gas-phase negative ion formation via e⁻ + IrH2Cl2 → IrHCl2 + H⁻ was studied in CCSD(T)//ωB97X-D3(BJ) (remark: not checked against measurements), where its thermodynamic threshold energy at 0 K equals 2.01 eV. Within ωB97X-D3(BJ), the reactant complex of the gas-phase reaction Mo(cyclo[CH2CHCHCHCHCHCH])(CO)2 + Si(OH)2(OSiH3)2 → MoH(cyclo[CH2CHCHCHCHCHCH])(OSi(OH)(OSiH3)2)(CO)2 (singlet; second reactant: a molecular model of a geminal silanol; surface modeled: silica) is found to have an entropy difference ΔS vs. free reactants (298 K, 1 bar) of -219.1 J/(mol K), a Mo···Si separation in the additional bonding contact between the reactants of 2.50 angstrom, a Mayer bond index of the additional Mo–Si bond joining the two reactants of 0.74, a Mo···H separation in the additional bonding contact between the reactants of 1.71 angstrom, a Mayer bond index of the additional Mo–H bond joining the two reactants of 0.58 and a C···Si separation in the additional bonding contact between the reactants of 2.71 angstrom. Within r2SCAN, an In atom (bonded to 5 O; to 6 O without the defect; 2.61 Å from the defect) at an O vacancy (charge 0; the missing O was bonded to 2 In, 1 Ga and 1 Zn; nearest metals Zn at 1.5 Å, Ga at 1.6 Å, In at 2.3 Å, In at 2.6 Å and Zn at 3.8 Å) in amorphous InGaZnO4 with a low mass density of 5.53 g cm⁻³ (remark: not checked against measurements; a learned potential made the glass; with the core hole its sign may differ) is found to have an initial-state In 1s core-level shift (CLS) from the mean In binding energy in the defect-free film of -0.10 eV and an initial-state In 1s core-level binding energy shift relative to the same atom in the defect-free structure of 0.13 eV. the gas-phase reaction RhCp(cod) → Rh(cod) + Cp (cod: 1,5-cyclooctadiene) was studied in ωB97M(2)//PBE0-D3(BJ) (remark: not checked against measurements; far from the other functionals), where its BDE at 298 K equals 436.0 kJ/mol. L12 Ni3Ge (crystal structure from r2SCAN) was studied in LAK, where its vF (Fermi-surface average) equals 1.93 ×10⁵ m/s. the gas-phase reaction C6H5NH2 + Si(OH)3(Si(OH)3) → SiH(OH)3 + Si(OH)3(NHC6H5) (second reactant: a molecular model of an oxygen vacancy, which is an Si-Si bond; surface modeled: silica) was studied in ωB97M-V//ωB97X-D3(BJ) (remark: not checked against measurements), where its enthalpic barrier at 298 K from infinitely separated reactants along the singlet reaction path equals 96.2 kJ/mol. Within r²SCAN on HSE06 geometries, a Cu-for-Si substitution (Cu_Si) in 4H-silicon carbide (4H polytype, charge -1, spin 1, on the hexagonal site of Si, about C3v symmetry, nucleus: C with 4 Si at 1.88 to 1.89 Å, 4.8 Å from the atom with the most spin, mean of 3 alike) (remark: not fully relaxed) is found to have an atomic spin population (Voronoi partitioning) of 0.016 electrons. The Ni interstitial (Ni_i) in diamond cubic silicon (zero net charge) was studied in HSE06, where its separation between the nickel atom and each of its 3 nearest silicon atoms equals 2.29 angstrom and its Ni–Si distance (4th to 6th nearest Si atoms) equals 2.34 angstrom. gaseous Ru(dmpd) (name: (2,4-dimethylpentadienyl)ruthenium) was studied in binary-encounter-Bethe (BEB) theory on Hartree-Fock orbitals with an ωB97M-V threshold (remark: not checked against measurements; Hartree-Fock's electronic state may differ from DFT's), where its total cross section for ionization by electron impact at 8 eV equals 0.498 Å², its total cross section for ionization by electron impact at 10 eV equals 1.24 Å², its total cross section for ionization by electron impact at 12 eV equals 2.59 Å², its total cross section for ionization by electron impact at 15 eV equals 5.01 Å², its total cross section for ionization by electron impact at 20 eV equals 9.93 Å² and its total cross section for ionization by electron impact at 30 eV equals 16.9 Å². HN(CH3)2* dissociation to CH3NHCH2* + H* on the CoAl(110) surface exposing both Al and Co was studied in r²SCAN+rVV10//rev-vdW-DF2 (remark: not checked against measurements; the slab's lower magnetic state isn't used), where its reaction energy at infinite separation of the adsorbed species equals -0.42 eV. Within LC-ωPBE-D3(BJ)/SMD//B3LYP-D4, the aqueous cleavage of the Si-Si bond of Si(OSiH3)(SiH3)(OH)-SiH3 (a cluster model of silicon with oxygen) by F⁻ (3 additional explicit waters, etchant concentration 1 mol/L, associative mechanism, alternative to the lowest-energy path located) (remark: this method missed its lab check) is found to have a free energy of activation ΔG_act (25 °C, max. rise from reactants or any prior minimum) of 65.0 kJ/mol. the COCl2 + Cl channel of gas-phase CCl3O dissociation (parent molecule: trichloromethoxy radical) was studied in ωB97M-V//ωB97X-D3(BJ) (remark: not checked against measurements), where its bond dissociation energy (BDE) at 0 K equals -0.63 eV. the gas-phase dissociation BMe(NEtMe) → B(NEtMe) + CH3 was studied in ωB97M-V//ωB97X-D3(BJ) (remark: not checked against measurements), where its bond dissociation energy (BDE) at 0 K equals 2.82 eV. the aqueous oxidation of the Si-Si bond of SiH2(OH)-SiH2PH2 (a cluster model of phosphorus-doped silicon) by peracetic acid (stepwise oxidation mechanism, 3 additional explicit waters, etchant concentration 1 mol/L) was studied in ωB97M-V/C-PCM//B3LYP-D4 (remark: this method missed its lab check; the change with temperature is unreliable), where its lg(k/s⁻¹) per bond from Eyring theory at 80 °C and c(etchant) = 1 mol/L equals -2.4. Within r²SCAN + transition-state theory with r²SCAN vibrations, Ti vacancy in TiSi2 (Cmcm) (remark: this method missed its lab check on diffusion in compounds; a lower path may exist) is found to have a log10 of the defect diffusion coefficient along the a axis in cm²/s at 300 °C of -36.1. Within r²SCAN ΔSCF on HSE06 geometries, the mean line of the regular O atoms inside the monoclinic ZrO2 in a stack of monoclinic ZrO2(001) on amorphous SiO2 (remark: one small model of the interface) is found to have a core-level O 1s binding energy (from the valence band maximum of monoclinic ZrO2, calibrated to one measured line) of 527.89 eV. Within ωB97M-V//r²SCAN+rVV10, TiCl4 on Ge(100)-(2×1) where every dimer carries one OH on one atom and one H on the other, the OH always on the same side of the row (intact molecule, surface coverage 0.78 nm^-2) (remark: not checked against measurements) is found to have an adsorption energy, negative when adsorption is favourable of -1.27 eV. Within r²SCAN + transition-state theory with a kT/h prefactor, an As atom with a dangling bond and two back bonds to Ga near the boundary between Al2O3 and As-terminated (001) GaAs (0.7 Å into the GaAs from interface 1, the upper As-terminated (001) face of GaAs against Al2O3, total charge +1, reaction: As-H + H on an anion → bare As + H2) (remark: one path at one site in one model; the bonds that change differ from those named; not checked against measurements) is found to have a zero-point-corrected log10 of the reverse reaction rate in s⁻¹ at 125 °C of -13.9 and a zero-point-corrected log10 of the reverse reaction rate in s⁻¹ at 400 °C of -2.7. Within PBEsol (partly with r²SCAN force constants) + T-matrix and Boltzmann transport, B on Ga's site in zinc-blende GaP (F-43m) (neutral, 1e20 defects/cm³) (remark: the same calculation in r2SCAN missed its lab check) is found to have an average phonon-defect relaxation rate 1/τ at 0.5 THz, force-constant change only of 0.0054 ns⁻¹, an average phonon-defect relaxation rate 1/τ at 1 THz, force-constant change only of 0.095 ns⁻¹, an average phonon-defect relaxation rate 1/τ at 1.5 THz, force-constant change only of 0.68 ns⁻¹, an average phonon-defect relaxation rate 1/τ at 2 THz, force-constant change only of 4.0 ns⁻¹ and an average phonon-defect relaxation rate 1/τ at 3 THz, force-constant change only of 49 ns⁻¹. Within HSE06-D3(BJ)//r²SCAN+rVV10, the reaction P (adatom) + As (top layer) → P (top layer) + As (adatom) (an adatom's exchange into the top layer) on clean Si(001)-(2×1) surface with As as the topmost atomic layer (surface supercell of 2.36 nm²) (remark: not checked against measurements) is found to have a reaction energy (ΔE_rxn) of 0.82 eV and a ΔE to the best-site product found of -0.23 eV. Within rev-vdW-DF2, substitutional I on one Al site 4.7 Å below the Al-terminated θ-CuAl2(001) surface (remark: run without spin, though it may be magnetic) is found to have an I height above the topmost atoms of the clean surface of -4.58 angstrom, a displacement Δr of I from its nominal lattice site of 0.21 angstrom, a nearest-neighbor I–Cu distance of 2.75 angstrom, a nearest-neighbor I–Al distance of 2.86 angstrom, a Bader charge of the iodine atom of -0.59 e and a largest host-lattice atomic displacement u_max of 0.33 angstrom. Within r²SCAN on HSE06 geometries, a Sb-for-Si substitution (Sb_Si) in α-quartz silicon dioxide (P3_221, #154) (charge 0, spin 1/2, about C1 symmetry, nucleus: O with 1 Si at 1.63 Å and 1 Sb at 1.99 Å, 1.99 Å from the atom with the most spin) (remark: the sign means little, as η is near 1) is found to have a ¹⁷O quadrupolar coupling constant CQ of 4.60 MHz. CHOH adsorbed on the Co/Si-terminated CoSi2(110) surface was studied in rev-vdW-DF2, where its smallest bond length between C of the adsorbate and Si of the surface equals 1.97 angstrom, its d_C–H of the adsorbed species equals 1.10 angstrom, its d_C–O of the adsorbed species equals 1.39 angstrom and its d_O–H of the adsorbed species equals 0.98 angstrom. the second transition state in the aqueous cleavage of the Ge-Si bond of GeF3-SiH3 (a cluster model of SiGe) by HF (3 further explicit waters, etchant at 1 mol/L, associative path; at this point: Ge-O forms, Ge-Si breaks and H transfer) was studied in B3LYP-D4/C-PCM, where its interatomic distance r(Ge-Si) for the bond to the departing group equals 2.729 angstrom, its magnitude of the imaginary vibrational frequency equals 1383 1/cm, its Ge···O distance for the bond being formed equals 2.034 angstrom and its angle between the forming bond and the leaving-group bond equals 94 °.